Calculated properties

NbIr in P4/mmm, (101) surface, 11.4 Å film | r²SCAN+SOC (remark: doubtful: the cells may differ in a second way, such as a distortion that only some of them made, so their differences needn't come from the stated change) | DOS near EF (about ±0.2 eV) 0.587 states/eV per atom